the cupric oxide(101) surface [P42/mmc] (5.1 Å thick layer) was studied in LDA, where its near-Fermi-level density of states (DOS, window half-width ≈ 0.2 eV) equals 0.723 states/eV per atom.
the AlCu(110) surface [P4/mmm] (8.2 Å thick layer) was studied in GGA-PBE, where its near-Fermi-level density of states (DOS, window half-width ≈ 0.2 eV) equals 0.382 states/eV per atom.
Within r²SCAN, the Zr2CN(11-20) surface [R-3m] (6.5 Å thick layer) (remark: doubtful) is found to have a near-Fermi-level density of states (DOS, window half-width ≈ 0.2 eV) of 0.467 states/eV per atom.
The (001) surface of tetragonal WSi2 [I4/mmm] (15.6 Å film) was studied in r²SCAN, where its near-Fermi-level density of states (DOS, window half-width ≈ 0.2 eV) equals 0.269 states/eV per atom.